Computed values

According to HSE03, a neutral W monovacancy (site 3 of 4) in ordered W$_{0.875}$Mo$_{0.125}$N [P2, #3] (periodic cell with 32 atoms) has a DOS near E$_{F}$ (about ±0.4 eV) of 0.382 states/eV per atom.

According to r²SCAN, a neutral Pt monovacancy (next to 2 Ge and 10 Pt) in GePt$_{5}$ [C2/m, #12] (periodic cell with 36 atoms) has a DOS near E$_{F}$ (about ±0.4 eV) of 0.730 states/eV per atom.

According to r²SCAN, a neutral vanadium monovacancy in NiPV [P-62m, #189] (periodic cell with 27 atoms) has a DOS near E$_{F}$ (about ±0.4 eV) of 0.779 states/eV per atom.

At the GGA-PBEsol level, a neutral Pd monovacancy in Ag$_{4}$CaPd$_{2}$ [I4/mmm, #139] (periodic cell with 28 atoms) shows a DOS near E$_{F}$ (about ±0.4 eV) of 0.341 states/eV per atom.

According to HSEsol, Cu$_{6}$LaSi$_{2}$ [P4/mmm, #123] has a DOS near E$_{F}$ (about ±0.4 eV) of 0.305 states/eV per atom.

According to HSE, a neutral Bi monovacancy in BiMoTi$_{2}$ [P4/mmm, #123] (periodic cell with 32 atoms) has a DOS near E$_{F}$ (about ±0.4 eV) of 0.491 states/eV per atom.

According to rev-vdW-DF2, Ge incorporated on the C sublattice (site 1 of 2) in C$_{2}$N$_{3}$Nb$_{5}$Ta$_{5}$ [P3m1, #156] (Ge doping level: 25%) has a DOS near E$_{F}$ (about ±0.4 eV) of 0.457 states/eV per atom.

At the HSE level, Hf incorporated on the La sublattice in LaScZn$_{2}$ [P4/mmm, #123] (1 out of 8) shows a DOS near E$_{F}$ (about ±0.4 eV) of 0.712 states/eV per atom.

According to MVS, Li incorporated on the Nb sublattice in A15 Nb$_{3}$Te (Li doping level: 4.17%) has a DOS near E$_{F}$ (about ±0.4 eV) of 0.519 states/eV per atom.

According to r²SCAN, Fe incorporated on the Al sublattice in AlC$_{2}$Ti$_{3}$ [P6$_{3}$/mmc, #194] (1 out of 8) has a DOS near E$_{F}$ (about ±0.4 eV) of 0.349 states/eV per atom, a near-E$_{F}$ spin polarization of 1.29 %, a total spin magnetic moment of the cell of 1.498 Bohr magnetons and a highest spin moment of any atom of 2.933 Bohr magnetons.

At the LDA level, a neutral Ag monovacancy in AgAu$_{3}$Sn [C2/c, #15] (periodic cell with 30 atoms) shows a DOS near E$_{F}$ (about ±0.4 eV) of 0.293 states/eV per atom.

According to HISS, a neutral Si monovacancy (next to 5 Si, 2 Ta and 3 W) in Si$_{4}$TaW [C2/m, #12] (periodic cell with 36 atoms) has a DOS near E$_{F}$ (about ±0.4 eV) of 0.243 states/eV per atom.